the gas-phase dissociation GaMe2(NiPr2) → GaMe(NiPr2) + CH3 by r²SCAN-D4//ωB97X-D3(BJ) (remark: not checked against measurements) => bond dissociation energy at 0 K 3.01 eV
CuAu-ordered AlGaAs₂, antimony incorporated on the gallium sublattice (SbGa), alloy with an ordered atomic arrangement by DD-RSH-CAM (remark: a charge may not be stable) => lower limit of the stable charge states -1 e
IrSi in Pnma, anti-site disordering, LRO parameter 0.90, ordered = 1, random = 0, no phonons, orientation-averaged by PBEsol + Kubo-Greenwood (remark: not checked against measurements; part may come from the host's own distortion; a cell changed shape, which a film might not allow) => ρ_0 233 μΩ·cm
Co_2 cluster on the bare (0001) surface of θ-TaN with Ta as the outermost layer, minimum-energy configuration found, non-reacted with the surface by r²SCAN+rVV10 (remark: this method missed its lab check; the program warned about an electronic state; the slab's magnetism may be an artefact; its magnetic state differs between methods; the reference is hcp Co, though this method puts fcc lower) => formation energy per atom relative to the bulk metal 0.16 eV